Ni12In3Sn (space group P4/mmm, #123); HSE (remark: doubtful); enthalpy of formation -0.14 eV/atom
Co2Fe3Ni2 (space group R3m, #160); GGA-PBEsol; enthalpy of formation 0.05 eV/atom
C3H7NO2Te (space group P212121, #19); r2SCAN+D3(BJ); enthalpy of formation -0.40 eV/atom
PdSnS (space group Pca21, #29); WC (remark: doubtful: it includes the strain energy of another functional's geometry); enthalpy of formation -0.56 eV/atom
Fe2Cr3O8 (space group R3m, #160); optB88-vdW; enthalpy of formation -1.94 eV/atom
ordered Ge0.8125Si0.1875 (space group R3m, #160); r2SCAN-L (remark: doubtful: it includes the strain energy of another functional's geometry); enthalpy of formation 0.01 eV/atom
ordered HgBeSe0.5Te1.5 (space group P3m1, #156); r2SCAN-L; enthalpy of formation -0.22 eV/atom
Rb2KCu3P2 (space group R-3m, #166); vdW-DF3-opt2; enthalpy of formation -0.31 eV/atom
Co2NiPt3 (space group P3m1, #156); MACE-MPA-0 (machine-learned potential); enthalpy of formation 0.00 eV/atom
V3MoC4 (space group Imma, #74); HSE (remark: doubtful: it includes the strain energy of another functional's geometry); enthalpy of formation -0.37 eV/atom
Rb2TlBr3 (space group Immm); DFT-LDA (remark: doubtful: it includes the strain energy of another functional's geometry); enthalpy of formation -1.64 eV/atom
Zr4N3O (space group Cmmm, #65); DFT-LDA (remark: doubtful: it includes the strain energy of another functional's geometry); enthalpy of formation -2.55 eV/atom
Cu2InAlS2TeSe (space group P1); HSE (remark: doubtful: it includes the strain energy of another functional's geometry); enthalpy of formation -0.66 eV/atom
La2Cu3Al4Ge (space group P-4m2, #115); HSE (remark: doubtful: it includes the strain energy of another functional's geometry); enthalpy of formation -0.50 eV/atom
CoPt3 (space group P4/nmm); PET-OMat-S (machine-learned potential); enthalpy of formation -0.02 eV/atom
BeCdHgSe3 (space group P3m1, #156); GGA-PBEsol; enthalpy of formation -0.41 eV/atom
ordered Zn0.5Hg0.5S0.25Se0.75 (space group R3m, #160); HSE (remark: doubtful: it includes the strain energy of another functional's geometry); enthalpy of formation -0.55 eV/atom
LuScSi (space group I4/mmm); r²SCAN; enthalpy of formation -0.69 eV/atom
Fe3Pt12Al (space group P4/mmm); PET-OMat-S (machine-learned potential) (remark: not the ground state); enthalpy of formation -0.33 eV/atom
Pt2Ni3 (space group Immm, #71); PET-OMat-S (machine-learned potential); enthalpy of formation -0.08 eV/atom
NbVO5 (space group P4/nmm, #129); DFT-LDA (remark: doubtful: it includes the strain energy of another functional's geometry); enthalpy of formation -2.87 eV/atom
V2Fe3Pt3 (space group Pmmm, #47); GGA-PBEsol (remark: doubtful); enthalpy of formation -0.37 eV/atom
Rh3MnAs4 (space group Pm, #6); HSE; enthalpy of formation -0.58 eV/atom
Sr4HgPb2 (space group R-3m, #166); GGA-PBEsol; enthalpy of formation -0.59 eV/atom